We ran DFT-PBEsol on Cs2CaMgAs2 (P-4m2) and found that its conduction-band effective mass is 0.19 m_e.
We ran r²SCAN+SOC on Ag2Cu3Zn (P4/mmm) and found that its calculated electronic band gap is 0.00 eV.
When WPt<sub>2</sub>Cu (P4/mmm) (ε<sub>biax</sub> = +0.75% in the (100) plane) is calculated with DFT (r2SCAN), the volume per atom is 14.5 Å³ per atom.
We ran DFT-PBEsol on InAl<sub>2</sub>PAs<sub>2</sub> (Immm) and found that its lowest q = 0 optical phonon frequency ν<sub>opt</sub> (minus sign if imaginary) is 82.04 1/cm.
When MgZn<sub>3</sub>Se<sub>2</sub>Te<sub>2</sub> (P3m1) is calculated with DFT-PBEsol, the lowest q = 0 optical phonon frequency ν<sub>opt</sub> (minus sign if imaginary) is 26.21 1/cm.
When HfTaGaC (P-3m1) is calculated with DFT (r2SCAN) (remark: without LO-TO splitting), the highest phonon wavenumber at q = 0 (without LO–TO splitting) is 640 1/cm.
When PbMgSSe (R3m) is calculated with DFT (LDA), the volume per atom is 22.2 Å³ per atom.
When TaNbWMo (P4mm) is calculated with hybrid DFT (HSE06), the θ<sub>D</sub>^el is 286.1 K.
When MgTa<sub>2</sub>Ti (P4/mmm) is calculated with MACE-MPA-0 (machine-learned potential), the heat of formation is 0.17 eV atom⁻¹.
When PtAg<sub>2</sub>Zn<sub>3</sub> (P4/mmm) is calculated with r²SCAN+SOC, the volume per atom is 15.1 Å³ per atom.
When Rb4SeTe (P4/mmm) is calculated with DD-r²SCANH, the calculated electronic band gap is 3.63 eV.
We ran DFT (r2SCAN) on Sn<sub>5</sub>Ge<sub>4</sub>Si (R3m) and found that its near-Fermi-level density of states (DOS, window half-width ≈ 0.2 eV) is 0.101 states/eV per atom.
We ran DFT (LDA) on BaCaIr<sub>2</sub>Ge<sub>6</sub> (Amm2) and found that its calculated electronic band gap is 0.00 eV.
We ran hybrid DFT (HSE06) on Pd<sub>2</sub>AgSn (P4/mmm) (with the lattice vectors of Au<sub>2</sub>AgSn) and found that its calculated electronic band gap is 0.00 eV.
We ran hybrid DFT (HSE06) on CrAg3Se4 (P-43m) (remark: doubtful: the cell isn't fully relaxed) and found that its near-Fermi-level density of states (DOS, window half-width ≈ 0.2 eV) is 0.547 states/eV per atom, its spin polarization around the Fermi energy is 17.51 %, its G<sub>H</sub> is 2.96 GPa, its E<sub>Hill</sub> is 8.41 GPa, its elastic stiffness constant C<sub>11</sub> is 31.59 GPa and its elastic stiffness constant C<sub>12</sub> is 11.03 GPa.
When Zr<sub>2</sub>N (Pnnm) is calculated with MS-PBEl, the volume per atom is 16.2 Å³ per atom.
When BaAg<sub>2</sub>SiS<sub>3</sub>Se (P1) is calculated with DFT-PBEsol, the volume per atom is 22.9 Å³ per atom.
When Sn<sub>4</sub>Ge<sub>3</sub>Pb<sub>2</sub>Si (R3m) is calculated with hybrid DFT (HSE06), the heat of formation is 0.21 eV atom⁻¹.
When monoclinic Al$_4$GaInPd$_4$ (C2/m) (ε_[001] = -3%, uniaxial) is calculated with DFT-PBEsol, the volume per atom is 16.4 Å³ per atom.
We ran DFT-PBEsol on CdPb<sub>2</sub>HgSTe<sub>3</sub> (Pm) (remark: doubtful) and found that its one-third of the trace of the high-frequency dielectric tensor is 11.47 and its isotropically averaged refractive index n(λ → ∞) is 3.387.
When AgInAt<sub>4</sub> (I-4) is calculated with DFT (r2SCAN), the heat of formation is -0.67 eV atom⁻¹.
When L12 Ag<sub>3</sub>Mg (Pm-3m) is calculated with rev-vdW-DF2 (remark: without LO-TO splitting), the highest phonon wavenumber at q = 0 (without LO–TO splitting) is 218 1/cm.
We ran PET-OMAD-S (machine-learned potential) on Hf<sub>2</sub>Mo (I4/mmm) and found that its volume per atom is 19.3 Å³ per atom.
When LaPtGa<sub>3</sub> (Fmm2) is calculated with DFT-PBEsol, the near-Fermi-level density of states (DOS, window half-width ≈ 0.4 eV) is 0.453 states/eV per atom.